When the monoclinic hafnium oxide (0 1 0) surface (P21/c, no. 14) (t_film = 7.8 Å) is calculated with revPBE, the E_vac − E_CBM is 1.17 eV. When HfO2 (phase not stated) is measured, the electron affinity is 2.7 eV. When the ordered AlP0.5Sb0.5 (11-20) surface (R3m, no. 160) (t_film = 14.4 Å) is calculated with GGA-PBE, the E_vac − E_CBM is 4.30 eV. We ran LDA on a free-standing 2D crystal of ordered Sn0.5Ge0.5S (Pmc21, no. 26) (1-layer-thick film) (remark: doubtful) and found that its E_vac − E_CBM is 3.88 eV. When the ordered Hg0.5Zn0.5Se0.5Te0.5 (11-20) surface (R3m, no. 160) (t_film = 8.6 Å) is calculated with PBE+D3, the E_vac − E_CBM is 4.30 eV. When the cesium hexafluorogermanate (1 1 0) surface (Fm-3m, no. 225) (t_film = 13.0 Å) is calculated with GGA-PBEsol, the E_vac − E_CBM is 2.16 eV. When the AlIn2Cu3O6 (0 1 0) surface (C2/m, no. 12) (t_film = 9.6 Å) is calculated with GGA-PBE, the E_vac − E_CBM is 3.93 eV. When the alpha-PbO2-type tin dioxide (0 0 1) surface (Pbcn, no. 60) (t_film = 7.9 Å) is calculated with HSE06@PBE, the E_vac − E_CBM is 6.70 eV. When SnO2 (P42/mnm) is measured, the electron affinity is 4.8 eV. When the (010) surface of NaSc2AgO4 (C2/m) (8.0 Å film) is calculated with GGA-PBEsol, the E_vac − E_CBM is 2.17 eV. We ran HSE03 on the ordered Sn0.5Ge0.5Te (0 1 0) surface (Cm, no. 8) (t_film = 8.6 Å) and found that its E_vac − E_CBM is 3.91 eV. We ran optB88-vdW on the Ba2S3 (1 1 0) surface (I41md, no. 109) (t_film = 6.2 Å) and found that its E_vac − E_CBM is 2.52 eV. When the ordered PbS0.5Se0.5 (1 1 0) surface (P4/mmm, no. 123) (t_film = 6.1 Å) is calculated with GGA-PBE, the E_vac − E_CBM is 3.00 eV. We ran GGA-PBE on the tantalum pentoxide (0 1 0) surface (Cmmm, no. 65) (t_film = 19.7 Å) and found that its E_vac − E_CBM is 4.66 eV. In the lab, Ta2O5 (phase not stated) shows an electron affinity of 3.3 eV. When the silicon carbide (11-20) surface (P-6m2, no. 187) (t_film = 7.7 Å) is calculated with vdW-DF, the E_vac − E_CBM is 4.31 eV. In the lab, SiC (4H, P63mc) shows an electron affinity of 3.7 eV (approximate). When the (110) surface of Pb5S2Se3 (C2/m) (16.4 Å film) is calculated with GGA-PBE, the E_vac − E_CBM is 3.75 eV. We ran LDA on the (010) surface of SrSnS3 (Pnma) (7.7 Å film) and found that its E_vac − E_CBM is 4.76 eV. When a free-standing 2D crystal of molybdenum ditelluride is calculated with MS2, the E_vac − E_CBM is 3.78 eV.